Relaxed structures from a DFT study of the etch step (*N)2(*NH)SiF + HF(g) + iPrOH(g) → (*N)2SiF2···*NH2 + CH3(CH(CH3)(OH))(g) (HF adding across the Si-N back bond (to *NH), with iPrOH as the proton's relay) on β-Si3N4(0001) with 6.0 NH2 and 6.0 NH per nm²

They can include metastable forms and reference structures, such as a clean host or a free molecule. Learned potentials proposed many of the starting structures, and made any amorphous part.

A slab (C3F2H52N68OSi45), relaxed in r2SCAN+rVV10 with the first 60 atoms held:
171
Lattice="13.1581 0 0 -6.5791 11.3953 0 0 0 27.5" pbc="T T F"
H 10.907 0.976 6
H 6.859 1.361 6
H 1.971 1.461 6
H 4.328 4.775 6
H 0.28 5.159 6
H 8.55 5.26 6
H -2.251 8.573 6
H 6.859 8.958 6
H 1.971 9.058 6
H 4.546 1.866 6.36
H -0.657 2.727 6.36
H 9.269 3.005 6.359
H -2.033 5.664 6.36
H 5.922 6.525 6.36
H 2.689 6.803 6.359
H 4.546 9.463 6.36
H -0.657 10.323 6.36
H -3.89 10.602 6.359
N 8.772 0 7.197
Si 10.487 0.212 7.197
Si 7.731 1.379 7.197
Si 1.52 2.207 7.197
N -0.203 2.392 7.197
N 4.609 2.426 7.197
N 8.752 2.779 7.197
N 2.193 3.798 7.197
Si 3.908 4.011 7.197
Si 1.152 5.177 7.197
Si 8.099 6.006 7.197
N -1.97 6.225 7.197
N 6.376 6.191 7.197
N 2.173 6.577 7.197
N -4.386 7.597 7.197
Si -2.672 7.809 7.197
Si 7.731 8.975 7.197
Si 1.52 9.804 7.197
N -0.203 9.989 7.197
N 4.609 10.023 7.197
N -4.406 10.375 7.197
N 4.386 0 8.649
N 10.985 1.02 8.649
N 1.97 1.372 8.649
N 6.783 1.406 8.649
Si 5.059 1.591 8.649
Si -1.152 2.42 8.649
Si 9.251 3.586 8.649
N -2.193 3.799 8.649
N 4.406 4.818 8.649
N 0.203 5.205 8.649
N 8.549 5.171 8.649
Si -1.52 5.389 8.649
Si 5.427 6.218 8.649
Si 2.672 7.384 8.649
N 4.386 7.597 8.649
N -2.173 8.617 8.649
N 1.97 8.969 8.649
N 6.782 9.003 8.649
Si 5.059 9.188 8.649
Si -1.152 10.017 8.649
Si -3.908 11.183 8.649
N 8.769 -0.001 10.131
Si 10.487 0.198 10.091
Si 7.735 1.391 10.102
Si 1.512 2.215 10.084
N -0.215 2.385 10.097
N 4.617 2.413 10.098
N 8.76 2.788 10.095
N 2.194 3.801 10.115
Si 3.914 4.001 10.101
Si 1.159 5.192 10.106
Si 8.087 6.006 10.105
N -1.959 6.213 10.096
N 6.359 6.187 10.096
N 2.181 6.595 10.098
N -4.386 7.596 10.114
Si -2.668 7.796 10.101
Si 7.739 8.982 10.101
Si 1.5 9.804 10.103
N -0.224 9.99 10.1
N 4.618 10.013 10.099
N -4.402 10.39 10.098
N 10.976 1.013 11.547
N 1.964 1.388 11.533
Si 9.253 3.609 11.549
N 6.793 1.409 11.558
Si 5.07 1.583 11.558
Si -1.16 2.411 11.553
N -2.183 3.795 11.622
N 4.398 4.806 11.556
N 0.224 5.205 11.562
N 8.539 5.178 11.554
Si -1.496 5.382 11.553
Si 5.417 6.205 11.562
Si 2.672 7.406 11.558
N -2.177 8.596 11.557
N 1.956 8.981 11.559
N 6.797 9.005 11.551
Si 5.087 9.187 11.563
Si -1.175 9.998 11.562
Si -3.927 11.192 11.566
N 4.39 7.604 11.657
N -2.204 11.393 11.666
Si 1.529 2.25 12.947
N 4.56 2.467 12.935
N 8.77 2.712 12.92
N -2.018 6.243 12.929
N 6.412 6.186 12.946
N 2.168 6.549 12.943
N -0.166 10.002 12.945
N 4.595 10.08 12.95
Si 10.442 0.214 12.964
Si 7.721 1.377 13.021
N -0.166 2.362 12.964
Si 3.885 4.039 13.024
Si 1.14 5.193 13.05
Si 8.11 5.997 13.039
Si -2.689 7.811 13.022
Si 7.717 8.942 13.026
Si 1.526 9.791 13.028
N -4.465 10.347 12.953
N 2.175 3.807 13.143
N 8.774 7.587 13.127
N 2.177 11.392 13.184
H 2.913 6.515 13.636
H 6.067 6.852 13.637
H -0.526 10.646 13.645
H 4.299 1.842 13.689
H -0.611 2.905 13.706
H 9.319 2.989 13.73
H -2.109 5.619 13.725
H 4.253 9.446 13.67
H -3.773 10.384 13.698
F 2.068 1.418 14.232
N 6.741 1.337 14.444
N 4.282 4.916 14.445
N -2.26 8.69 14.444
N 6.737 8.795 14.439
N 2.095 8.987 14.444
N 10.931 1.039 14.511
N 8.42 5.202 14.531
N 0.308 5.32 14.543
H 6.141 2.128 14.627
H 10.933 2.169 14.598
H -0.206 6.189 14.63
H 1.814 8.03 14.603
H -1.283 8.87 14.62
H 7.856 4.37 14.65
H 5.233 5.159 14.666
F 11.005 3.498 14.784
H 9.364 4.957 14.81
H 6.287 9.62 14.807
H 11.865 0.744 14.85
H -0.308 4.578 14.862
H 0.862 0.354 15.138
H 10.268 0.716 15.213
H 7.227 8.32 15.187
H 7.219 1.047 15.286
H 3.713 4.739 15.259
H -2.737 8.382 15.28
H 2.042 9.529 15.295
O 0.141 0.176 15.763
H 1.21 2.683 16.244
H -0.535 2.653 16.545
H 2.619 0.603 16.781
C 0.434 2.312 16.918
C 0.488 0.797 17.017
C 1.84 0.285 17.479
H -4.738 10.591 17.527
H 12.87 0.45 17.707
H 0.598 2.764 17.899
H 2.09 0.679 18.466

A slab (FH43N68Si45), relaxed in r2SCAN+rVV10 with the first 60 atoms held:
157
Lattice="13.1581 0 0 -6.5791 11.3953 0 0 0 27.5" pbc="T T F"
H 10.907 0.976 6
H 6.859 1.361 6
H 1.971 1.461 6
H 4.328 4.775 6
H 0.28 5.159 6
H 8.55 5.26 6
H -2.251 8.573 6
H 6.859 8.958 6
H 1.971 9.058 6
H 4.546 1.866 6.36
H -0.657 2.727 6.36
H 9.269 3.005 6.359
H -2.033 5.664 6.36
H 5.922 6.525 6.36
H 2.689 6.803 6.359
H 4.546 9.463 6.36
H -0.657 10.323 6.36
H -3.89 10.602 6.359
N 8.772 0 7.197
Si 10.487 0.212 7.197
Si 7.731 1.379 7.197
Si 1.52 2.207 7.197
N -0.203 2.392 7.197
N 4.609 2.426 7.197
N 8.752 2.779 7.197
N 2.193 3.798 7.197
Si 3.908 4.011 7.197
Si 1.152 5.177 7.197
Si 8.099 6.006 7.197
N -1.97 6.225 7.197
N 6.376 6.191 7.197
N 2.173 6.577 7.197
N -4.386 7.597 7.197
Si -2.672 7.809 7.197
Si 7.731 8.975 7.197
Si 1.52 9.804 7.197
N -0.203 9.989 7.197
N 4.609 10.023 7.197
N -4.406 10.375 7.197
N 4.386 0 8.649
N 10.985 1.02 8.649
N 1.97 1.372 8.649
N 6.783 1.406 8.649
Si 5.059 1.591 8.649
Si -1.152 2.42 8.649
Si 9.251 3.586 8.649
N -2.193 3.799 8.649
N 4.406 4.818 8.649
N 0.203 5.205 8.649
N 8.549 5.171 8.649
Si -1.52 5.389 8.649
Si 5.427 6.218 8.649
Si 2.672 7.384 8.649
N 4.386 7.597 8.649
N -2.173 8.617 8.649
N 1.97 8.969 8.649
N 6.782 9.003 8.649
Si 5.059 9.188 8.649
Si -1.152 10.017 8.649
Si -3.908 11.183 8.649
N 8.772 0.001 10.131
Si 10.493 0.2 10.103
Si 7.739 1.391 10.102
Si 1.508 2.215 10.089
N -0.218 2.391 10.098
N 4.617 2.414 10.096
N 8.762 2.793 10.096
N 2.193 3.804 10.125
Si 3.914 4.001 10.101
Si 1.158 5.193 10.101
Si 8.086 6.005 10.102
N -1.961 6.211 10.095
N 6.36 6.186 10.095
N 2.18 6.593 10.096
N -4.386 7.595 10.128
Si -2.665 7.797 10.103
Si 7.737 8.983 10.102
Si 1.505 9.805 10.102
N -0.22 9.99 10.096
N 4.617 10.01 10.095
N -4.401 10.388 10.095
N 1.971 1.389 11.536
N 10.991 1.001 11.559
N 6.794 1.418 11.556
Si 5.074 1.583 11.554
Si -1.161 2.403 11.563
Si 9.25 3.603 11.558
N 4.41 4.799 11.558
N 0.215 5.217 11.556
N 8.536 5.176 11.556
Si -1.505 5.389 11.559
Si 5.417 6.206 11.558
Si 2.667 7.403 11.557
N 4.385 7.595 11.649
N -2.173 8.602 11.555
N 1.952 8.975 11.556
N 6.793 9.004 11.552
Si 5.077 9.182 11.556
Si -1.166 10.004 11.558
Si -3.916 11.196 11.556
N 4.383 0 11.652
N -2.187 3.796 11.658
N 4.557 2.454 12.936
N 8.752 2.726 12.938
N 6.421 6.211 12.942
N -2.017 6.26 12.936
N 2.169 6.528 12.94
N -0.158 10.012 12.937
N 4.564 10.049 12.936
N -4.443 10.344 12.93
Si 10.476 0.224 13.022
Si 7.725 1.363 13.018
Si 1.541 2.231 12.967
N -0.148 2.399 12.953
Si 3.897 4.029 13.023
Si 1.14 5.168 13.02
Si 8.119 6.011 13.019
Si -2.686 7.835 13.024
Si 7.717 8.967 13.022
Si 1.537 9.805 13.021
N 8.77 -0.001 13.184
N 2.191 3.802 13.168
N -4.39 7.603 13.179
H 9.505 2.684 13.623
H -0.479 3.09 13.627
H -2.427 5.629 13.624
H 2.92 6.491 13.628
H 6.086 6.895 13.62
H 4.169 9.415 13.629
H -0.516 10.659 13.636
H 4.288 1.825 13.683
H -3.814 10.457 13.717
F 2.027 1.407 14.258
N 10.913 1.125 14.431
N 6.73 1.31 14.436
N 4.329 4.918 14.436
N 0.142 5.076 14.424
N 8.685 5.183 14.427
N -2.239 8.719 14.438
N 6.717 8.881 14.431
N 2.095 8.976 14.431
H 11.894 1.305 14.584
H 6.143 2.112 14.615
H 8.373 4.233 14.572
H 5.303 5.141 14.575
H -0.524 5.817 14.585
H 1.777 8.029 14.576
H -1.256 8.886 14.599
H 6.09 9.657 14.585
H 10.461 0.813 15.279
H 7.233 1.044 15.271
H 3.888 4.602 15.288
H 0.622 4.81 15.272
H 8.636 5.723 15.28
H -2.708 8.427 15.283
H 7.231 8.665 15.274
H 2.053 9.517 15.283

A slab (C3F2H52N68OSi45), relaxed in r2SCAN+rVV10 with the first 60 atoms held:
171
Lattice="13.1581 0 0 -6.5791 11.3953 0 0 0 27.5" pbc="T T F"
H 10.907 0.976 6
H 6.859 1.361 6
H 1.971 1.461 6
H 4.328 4.775 6
H 0.28 5.159 6
H 8.55 5.26 6
H -2.251 8.573 6
H 6.859 8.958 6
H 1.971 9.058 6
H 4.546 1.866 6.36
H -0.657 2.727 6.36
H 9.269 3.005 6.359
H -2.033 5.664 6.36
H 5.922 6.525 6.36
H 2.689 6.803 6.359
H 4.546 9.463 6.36
H -0.657 10.323 6.36
H -3.89 10.602 6.359
N 8.772 0 7.197
Si 10.487 0.212 7.197
Si 7.731 1.379 7.197
Si 1.52 2.207 7.197
N -0.203 2.392 7.197
N 4.609 2.426 7.197
N 8.752 2.779 7.197
N 2.193 3.798 7.197
Si 3.908 4.011 7.197
Si 1.152 5.177 7.197
Si 8.099 6.006 7.197
N -1.97 6.225 7.197
N 6.376 6.191 7.197
N 2.173 6.577 7.197
N -4.386 7.597 7.197
Si -2.672 7.809 7.197
Si 7.731 8.975 7.197
Si 1.52 9.804 7.197
N -0.203 9.989 7.197
N 4.609 10.023 7.197
N -4.406 10.375 7.197
N 4.386 0 8.649
N 10.985 1.02 8.649
N 1.97 1.372 8.649
N 6.783 1.406 8.649
Si 5.059 1.591 8.649
Si -1.152 2.42 8.649
Si 9.251 3.586 8.649
N -2.193 3.799 8.649
N 4.406 4.818 8.649
N 0.203 5.205 8.649
N 8.549 5.171 8.649
Si -1.52 5.389 8.649
Si 5.427 6.218 8.649
Si 2.672 7.384 8.649
N 4.386 7.597 8.649
N -2.173 8.617 8.649
N 1.97 8.969 8.649
N 6.782 9.003 8.649
Si 5.059 9.188 8.649
Si -1.152 10.017 8.649
Si -3.908 11.183 8.649
N 8.771 0 10.13
Si 10.49 0.198 10.093
Si 7.737 1.392 10.103
Si 1.511 2.215 10.086
N -0.215 2.385 10.095
N 4.621 2.414 10.098
N 8.761 2.79 10.096
N 2.193 3.801 10.111
Si 3.911 3.999 10.099
Si 1.158 5.189 10.105
Si 8.089 6.007 10.105
N -1.961 6.214 10.094
N 6.36 6.189 10.096
N 2.178 6.594 10.095
N -4.387 7.599 10.12
Si -2.667 7.798 10.103
Si 7.737 8.984 10.103
Si 1.501 9.805 10.102
N -0.223 9.99 10.1
N 4.617 10.009 10.099
N -4.402 10.39 10.097
N 1.966 1.391 11.533
Si 9.255 3.612 11.55
N 10.991 1.003 11.551
N 6.799 1.415 11.562
Si 5.076 1.586 11.559
Si -1.156 2.413 11.554
N -2.183 3.795 11.616
N 4.392 4.804 11.553
N 0.221 5.208 11.559
N 8.541 5.183 11.556
Si -1.497 5.382 11.551
Si 5.411 6.199 11.552
Si 2.663 7.401 11.556
N -2.173 8.595 11.56
N 1.954 8.98 11.559
N 6.793 9.006 11.56
Si 5.081 9.178 11.558
Si -1.175 10 11.562
Si -3.922 11.199 11.561
N 4.38 0.002 11.659
N 4.384 7.597 11.657
N 4.567 2.467 12.939
N 8.779 2.718 12.925
N -2.02 6.242 12.927
N 6.417 6.175 12.929
N 2.164 6.543 12.941
N -0.167 10.009 12.944
N -4.456 10.344 12.933
Si 10.456 0.211 12.972
Si 7.731 1.381 13.025
Si 1.528 2.235 12.963
N -0.164 2.374 12.958
Si 3.879 4.033 13.02
Si 1.136 5.183 13.048
Si 8.115 6.002 13.041
Si -2.681 7.815 13.031
Si 7.731 8.95 13.028
Si 1.522 9.8 13.022
N 4.558 10.043 12.959
N 2.174 3.802 13.139
N -4.38 7.591 13.149
N 8.767 0 13.188
H 2.91 6.508 13.634
H 4.038 9.418 13.58
H -0.53 10.649 13.648
H 4.272 1.839 13.678
H -0.615 2.9 13.709
H 9.358 2.976 13.723
H -2.114 5.615 13.721
H 5.991 6.691 13.688
H -3.847 10.478 13.733
F 2.075 1.412 14.226
N 6.749 1.332 14.445
N 4.287 4.915 14.446
N 2.108 8.985 14.431
N 10.982 1.02 14.507
N 8.39 5.205 14.539
N 0.305 5.311 14.541
N -2.242 8.681 14.453
N 6.827 8.938 14.507
H 5.861 9.233 14.482
H 6.121 2.105 14.612
H 10.96 2.154 14.605
H 7.899 4.322 14.601
H -0.224 6.169 14.628
H 1.817 8.028 14.577
H -1.268 8.854 14.643
H 5.255 5.009 14.713
H 11.928 0.733 14.817
F 10.991 3.476 14.773
H -0.287 4.558 14.88
H 9.334 5.031 14.867
H 6.958 8.125 15.093
H 10.36 0.674 15.235
H 3.7 4.708 15.242
H 7.23 1.069 15.293
H -2.747 8.415 15.286
H 2.034 9.519 15.286
H 6.935 10.537 15.562
O 6.551 11.361 15.927
H 2.643 0.305 16.236
H 1.141 2.355 16.32
H -4.448 10.206 17.045
C 0.67 0.404 17.096
C 0.576 1.916 17.145
H -0.463 2.241 17.059
C -4.476 11.298 17.094
H 2.615 0.21 18.009
H -6.425 11.383 17.976
H 0.976 2.296 18.087

A slab (C3F2H52N68OSi45), relaxed in r2SCAN+rVV10 with the first 60 atoms held:
171
Lattice="13.1581 0 0 -6.5791 11.3953 0 0 0 27.5" pbc="T T F"
H 10.907 0.976 6
H 6.859 1.361 6
H 1.971 1.461 6
H 4.328 4.775 6
H 0.28 5.159 6
H 8.55 5.26 6
H -2.251 8.573 6
H 6.859 8.958 6
H 1.971 9.058 6
H 4.546 1.866 6.36
H -0.657 2.727 6.36
H 9.269 3.005 6.359
H -2.033 5.664 6.36
H 5.922 6.525 6.36
H 2.689 6.803 6.359
H 4.546 9.463 6.36
H -0.657 10.323 6.36
H -3.89 10.602 6.359
N 8.772 0 7.197
Si 10.487 0.212 7.197
Si 7.731 1.379 7.197
Si 1.52 2.207 7.197
N -0.203 2.392 7.197
N 4.609 2.426 7.197
N 8.752 2.779 7.197
N 2.193 3.798 7.197
Si 3.908 4.011 7.197
Si 1.152 5.177 7.197
Si 8.099 6.006 7.197
N -1.97 6.225 7.197
N 6.376 6.191 7.197
N 2.173 6.577 7.197
N -4.386 7.597 7.197
Si -2.672 7.809 7.197
Si 7.731 8.975 7.197
Si 1.52 9.804 7.197
N -0.203 9.989 7.197
N 4.609 10.023 7.197
N -4.406 10.375 7.197
N 4.386 0 8.649
N 10.985 1.02 8.649
N 1.97 1.372 8.649
N 6.783 1.406 8.649
Si 5.059 1.591 8.649
Si -1.152 2.42 8.649
Si 9.251 3.586 8.649
N -2.193 3.799 8.649
N 4.406 4.818 8.649
N 0.203 5.205 8.649
N 8.549 5.171 8.649
Si -1.52 5.389 8.649
Si 5.427 6.218 8.649
Si 2.672 7.384 8.649
N 4.386 7.597 8.649
N -2.173 8.617 8.649
N 1.97 8.969 8.649
N 6.782 9.003 8.649
Si 5.059 9.188 8.649
Si -1.152 10.017 8.649
Si -3.908 11.183 8.649
N 8.769 -0.001 10.135
Si 10.487 0.196 10.086
Si 7.735 1.392 10.104
Si 1.513 2.215 10.088
N -0.215 2.387 10.095
N 4.62 2.413 10.098
N 8.761 2.789 10.097
N 2.194 3.802 10.116
Si 3.914 4 10.102
Si 1.159 5.191 10.105
Si 8.086 6.005 10.107
N -1.96 6.213 10.094
N 6.358 6.185 10.097
N 2.179 6.595 10.096
N -4.387 7.596 10.118
Si -2.668 7.797 10.102
Si 7.739 8.983 10.102
Si 1.5 9.803 10.103
N -0.224 9.99 10.1
N 4.616 10.01 10.097
N -4.402 10.39 10.097
N 10.982 1.009 11.542
N 1.961 1.39 11.538
Si -1.159 2.415 11.55
N 6.796 1.414 11.564
Si 5.072 1.585 11.56
Si 9.252 3.613 11.552
N -2.184 3.798 11.628
N 4.398 4.8 11.559
N 0.222 5.208 11.559
N 8.535 5.18 11.56
Si -1.496 5.386 11.552
Si 5.416 6.198 11.562
Si 2.669 7.403 11.556
N -2.177 8.597 11.558
N 1.954 8.98 11.561
N 6.795 9.004 11.551
Si 5.084 9.176 11.554
Si -1.176 10 11.562
Si -3.925 11.197 11.562
N 4.377 0.001 11.659
N 4.387 7.597 11.65
Si 10.44 0.2 12.945
N 4.554 2.46 12.94
N 8.783 2.709 12.924
N -2.03 6.247 12.924
N 6.41 6.189 12.947
N 2.172 6.542 12.939
N -0.166 10.011 12.943
N 4.571 10.056 12.941
N -4.46 10.343 12.934
Si 7.724 1.38 13.029
Si 1.525 2.232 12.971
N -0.17 2.375 12.957
Si 3.878 4.033 13.029
Si 1.141 5.187 13.046
Si 8.107 6.002 13.046
Si -2.694 7.82 13.027
Si 7.718 8.952 13.026
Si 1.523 9.793 13.03
N 8.768 7.593 13.148
N 8.762 0 13.2
N 2.17 3.799 13.153
H 2.921 6.499 13.63
H 6.064 6.85 13.64
H 4.161 9.42 13.625
H -0.53 10.649 13.647
H 4.268 1.831 13.681
H -0.603 2.918 13.704
H 9.314 2.993 13.743
H -2.136 5.625 13.718
H -3.841 10.466 13.729
F 2.033 1.395 14.243
N 6.744 1.344 14.448
N 4.282 4.917 14.444
N -2.247 8.683 14.449
N 6.729 8.839 14.435
N 2.096 8.981 14.442
N 11.04 1 14.466
N 8.411 5.199 14.534
N 0.287 5.341 14.524
H 12.047 0.879 14.594
H 6.113 2.116 14.607
H 10.929 2.095 14.625
H 7.871 4.351 14.646
H -0.251 6.198 14.57
H 1.82 8.018 14.579
H -1.27 8.861 14.625
H 5.239 5.15 14.655
H 6.136 9.614 14.683
H -0.318 4.594 14.847
F 11.027 3.461 14.926
H 9.351 4.999 14.855
H 7.201 8.461 15.244
H 10.598 0.556 15.269
H 7.226 1.09 15.299
H 3.734 4.715 15.268
H -2.733 8.399 15.288
H 2.002 9.509 15.298
H -0.933 2.733 16.229
H 2.02 3.003 16.188
O -0.44 1.917 16.422
H 1.757 0.533 16.691
H 0.964 4.185 16.967
C 1.49 3.239 17.113
C 0.528 2.114 17.455
C 1.24 0.786 17.619
H -6.055 11.39 17.847
H 2.219 3.375 17.916
H 1.969 0.837 18.428
H 0.001 2.359 18.389

A slab (C3F2H52N68OSi45), relaxed in r2SCAN+rVV10 with the first 60 atoms held:
171
Lattice="13.1581 0 0 -6.5791 11.3953 0 0 0 27.5" pbc="T T F"
H 10.907 0.976 6
H 6.859 1.361 6
H 1.971 1.461 6
H 4.328 4.775 6
H 0.28 5.159 6
H 8.55 5.26 6
H -2.251 8.573 6
H 6.859 8.958 6
H 1.971 9.058 6
H 4.546 1.866 6.36
H -0.657 2.727 6.36
H 9.269 3.005 6.359
H -2.033 5.664 6.36
H 5.922 6.525 6.36
H 2.689 6.803 6.359
H 4.546 9.463 6.36
H -0.657 10.323 6.36
H -3.89 10.602 6.359
N 8.772 0 7.197
Si 10.487 0.212 7.197
Si 7.731 1.379 7.197
Si 1.52 2.207 7.197
N -0.203 2.392 7.197
N 4.609 2.426 7.197
N 8.752 2.779 7.197
N 2.193 3.798 7.197
Si 3.908 4.011 7.197
Si 1.152 5.177 7.197
Si 8.099 6.006 7.197
N -1.97 6.225 7.197
N 6.376 6.191 7.197
N 2.173 6.577 7.197
N -4.386 7.597 7.197
Si -2.672 7.809 7.197
Si 7.731 8.975 7.197
Si 1.52 9.804 7.197
N -0.203 9.989 7.197
N 4.609 10.023 7.197
N -4.406 10.375 7.197
N 4.386 0 8.649
N 10.985 1.02 8.649
N 1.97 1.372 8.649
N 6.783 1.406 8.649
Si 5.059 1.591 8.649
Si -1.152 2.42 8.649
Si 9.251 3.586 8.649
N -2.193 3.799 8.649
N 4.406 4.818 8.649
N 0.203 5.205 8.649
N 8.549 5.171 8.649
Si -1.52 5.389 8.649
Si 5.427 6.218 8.649
Si 2.672 7.384 8.649
N 4.386 7.597 8.649
N -2.173 8.617 8.649
N 1.97 8.969 8.649
N 6.782 9.003 8.649
Si 5.059 9.188 8.649
Si -1.152 10.017 8.649
Si -3.908 11.183 8.649
N 8.771 0.002 10.118
Si 10.49 0.201 10.105
Si 7.737 1.389 10.102
Si 1.511 2.218 10.089
N -0.217 2.391 10.102
N 4.618 2.414 10.096
N 8.761 2.794 10.099
N 2.195 3.805 10.118
Si 3.918 4.001 10.106
Si 1.162 5.191 10.094
Si 8.085 6.008 10.098
N -1.962 6.212 10.094
N 6.36 6.182 10.095
N 2.178 6.594 10.095
N -4.385 7.595 10.121
Si -2.666 7.801 10.104
Si 7.738 8.982 10.1
Si 1.504 9.808 10.102
N -0.222 9.988 10.097
N 4.62 10.012 10.092
N -4.4 10.39 10.102
N 1.981 1.403 11.54
N 0.217 5.206 11.547
Si -1.502 5.385 11.548
Si 2.669 7.415 11.549
N 6.796 8.989 11.548
Si 5.08 9.178 11.547
N 10.979 1 11.563
N 6.797 1.419 11.556
Si 5.077 1.59 11.558
Si -1.167 2.394 11.561
Si 9.251 3.604 11.555
N 4.405 4.797 11.564
N 8.544 5.182 11.555
Si 5.409 6.2 11.556
N 4.387 7.594 11.64
N -2.185 8.608 11.558
N 1.958 8.985 11.553
Si -1.165 10.003 11.563
Si -3.911 11.206 11.557
N 4.388 0.004 11.656
N -2.188 3.795 11.662
N -0.144 2.399 12.944
N 4.564 2.466 12.933
N 8.734 2.743 12.94
N 6.422 6.218 12.936
N -2.008 6.271 12.915
N 2.157 6.554 12.927
N -0.152 10.001 12.943
N 4.583 10.038 12.93
N -4.467 10.361 12.932
Si 10.483 0.202 13.04
Si 7.725 1.36 13.02
Si 1.545 2.249 12.969
Si 1.161 5.182 12.995
Si 8.117 6.029 12.998
Si -2.686 7.837 13.04
Si 7.707 8.973 13.024
Si 1.547 9.804 13.032
N 8.773 0.007 13.149
Si 3.905 4.04 13.057
N 2.187 3.815 13.166
N -4.392 7.613 13.17
H 6.089 6.909 13.609
H 4.19 9.406 13.626
H -0.499 10.659 13.639
H 4.366 1.856 13.717
H 9.381 2.862 13.71
H -2.239 5.667 13.695
H 2.828 6.62 13.686
H -0.619 2.772 13.757
H -4.125 10.746 13.801
F 2.009 1.412 14.262
N 6.749 1.307 14.446
H -0.337 6.188 14.427
N 6.733 8.886 14.443
N 2.129 9.03 14.45
N 11.032 0.841 14.536
N 4.352 4.815 14.498
N 8.586 5.179 14.471
N 0.275 5.376 14.495
N -2.171 8.507 14.53
H 12.039 0.835 14.629
H 8.006 4.359 14.62
H 5.253 5.245 14.611
H -1.235 8.881 14.58
H 6.062 9.618 14.623
H 6.174 2.106 14.672
H -0.325 4.617 14.808
H 1.85 8.117 14.773
H 10.698 1.731 14.887
H 10.12 4.377 14.993
H -2.812 9.077 15.058
H 3.669 5.104 15.186
H 2.341 9.644 15.223
H 7.236 0.97 15.265
O 10.895 3.844 15.312
H 8.451 5.81 15.256
H 7.221 8.615 15.285
H 1.316 5.756 15.471
F 2.085 6.111 16.041
H -0.17 3.334 16.843
C -2.235 3.939 16.751
H -2.752 6.05 16.752
H 11.834 1.986 16.935
H -1.023 5.725 16.901
H 9.955 3.585 17.135
C -1.138 3.016 17.241
C -2.015 5.376 17.195
H -1.075 3.045 18.33
H -2.092 5.453 18.282

A slab (FH43N68Si45), relaxed in r2SCAN+rVV10 with the first 60 atoms held:
157
Lattice="13.1581 0 0 -6.5791 11.3953 0 0 0 27.5" pbc="T T F"
H 10.907 0.976 6
H 6.859 1.361 6
H 1.971 1.461 6
H 4.328 4.775 6
H 0.28 5.159 6
H 8.55 5.26 6
H -2.251 8.573 6
H 6.859 8.958 6
H 1.971 9.058 6
H 4.546 1.866 6.36
H -0.657 2.727 6.36
H 9.269 3.005 6.359
H -2.033 5.664 6.36
H 5.922 6.525 6.36
H 2.689 6.803 6.359
H 4.546 9.463 6.36
H -0.657 10.323 6.36
H -3.89 10.602 6.359
N 8.772 0 7.197
Si 10.487 0.212 7.197
Si 7.731 1.379 7.197
Si 1.52 2.207 7.197
N -0.203 2.392 7.197
N 4.609 2.426 7.197
N 8.752 2.779 7.197
N 2.193 3.798 7.197
Si 3.908 4.011 7.197
Si 1.152 5.177 7.197
Si 8.099 6.006 7.197
N -1.97 6.225 7.197
N 6.376 6.191 7.197
N 2.173 6.577 7.197
N -4.386 7.597 7.197
Si -2.672 7.809 7.197
Si 7.731 8.975 7.197
Si 1.52 9.804 7.197
N -0.203 9.989 7.197
N 4.609 10.023 7.197
N -4.406 10.375 7.197
N 4.386 0 8.649
N 10.985 1.02 8.649
N 1.97 1.372 8.649
N 6.783 1.406 8.649
Si 5.059 1.591 8.649
Si -1.152 2.42 8.649
Si 9.251 3.586 8.649
N -2.193 3.799 8.649
N 4.406 4.818 8.649
N 0.203 5.205 8.649
N 8.549 5.171 8.649
Si -1.52 5.389 8.649
Si 5.427 6.218 8.649
Si 2.672 7.384 8.649
N 4.386 7.597 8.649
N -2.173 8.617 8.649
N 1.97 8.969 8.649
N 6.782 9.003 8.649
Si 5.059 9.188 8.649
Si -1.152 10.017 8.649
Si -3.908 11.183 8.649
N 8.773 0.001 10.132
Si 10.494 0.2 10.103
Si 7.74 1.392 10.102
Si 1.509 2.217 10.088
N -0.217 2.391 10.098
N 4.618 2.416 10.096
N 8.763 2.793 10.097
N 2.193 3.805 10.123
Si 3.915 4.002 10.101
Si 1.159 5.194 10.101
Si 8.086 6.006 10.101
N -1.96 6.213 10.094
N 6.359 6.186 10.095
N 2.18 6.594 10.096
N -4.385 7.595 10.119
Si -2.666 7.798 10.104
Si 7.736 8.979 10.1
Si 1.504 9.806 10.102
N -0.221 9.989 10.097
N 4.616 10.009 10.094
N -4.401 10.387 10.101
N 1.979 1.397 11.537
N 6.79 8.988 11.546
N 10.992 1.002 11.558
N 6.796 1.42 11.556
Si 5.077 1.587 11.553
Si -1.162 2.405 11.562
Si 9.249 3.607 11.559
N 4.407 4.803 11.558
N 0.217 5.215 11.555
N 8.536 5.179 11.554
Si -1.504 5.39 11.557
Si 5.419 6.207 11.558
Si 2.666 7.404 11.557
N -2.182 8.607 11.557
N 1.953 8.977 11.556
Si 5.076 9.181 11.554
Si -1.169 10.002 11.559
Si -3.912 11.201 11.555
N 4.386 0.004 11.652
N -2.187 3.798 11.658
N 4.384 7.595 11.651
N 4.561 2.461 12.934
N 8.747 2.733 12.94
N 6.424 6.203 12.942
N -2.004 6.267 12.929
N 2.166 6.534 12.941
N -0.156 10.022 12.936
N 4.57 10.052 12.935
N -4.469 10.359 12.929
Si 10.479 0.226 13.024
Si 7.728 1.366 13.017
Si 1.542 2.246 12.959
N -0.146 2.402 12.953
Si 3.899 4.036 13.024
Si 1.136 5.176 13.023
Si 8.124 6.015 13.019
Si -2.686 7.83 13.039
Si 7.709 8.965 13.018
Si 1.539 9.808 13.021
N 8.773 0.002 13.184
N 2.192 3.811 13.174
N -4.394 7.612 13.155
H 9.494 2.707 13.633
H -0.479 3.094 13.625
H -2.379 5.64 13.639
H 2.913 6.503 13.633
H 6.08 6.874 13.628
H 4.182 9.418 13.632
H -0.502 10.687 13.625
H 4.312 1.836 13.691
H -4.184 10.78 13.801
F 2.029 1.408 14.252
N 10.915 1.127 14.431
N 6.729 1.309 14.436
N 4.331 4.92 14.439
N 0.14 5.084 14.428
N 8.699 5.206 14.427
N 6.733 8.896 14.438
N 2.094 8.98 14.432
N -2.176 8.519 14.528
H 11.894 1.312 14.592
H 6.161 2.123 14.623
H 8.375 4.275 14.634
H 5.306 5.133 14.59
H -0.512 5.835 14.606
H 1.759 8.039 14.583
H -1.221 8.848 14.551
H 6.097 9.658 14.617
H -2.781 9.203 14.958
H 10.451 0.834 15.279
H 7.235 1.035 15.267
H 3.872 4.621 15.288
H 0.62 4.803 15.271
H 8.788 5.777 15.255
H 7.222 8.612 15.275
H 2.043 9.525 15.281
